Calculated properties

With harmonic transition-state theory on rev-vdW-DF2, we obtain for the reaction Rh(CH2CHCH2)* + O* → Rh* + CH2CH(CH2)O* on Rh(211) (remark: this method missed its lab check on barriers) a lg(k_f/s⁻¹) at 200 °C, site-normalised, unit coverages of -8.2, a lg(k_f/s⁻¹) at 300 °C, site-normalised, unit coverages of -4.7, a lg(k_f/s⁻¹) at 400 °C, site-normalised, unit coverages of -2.2 and a log10 of the reverse rate constant in s⁻¹ at 300 °C, per site at unit coverages of 8.0.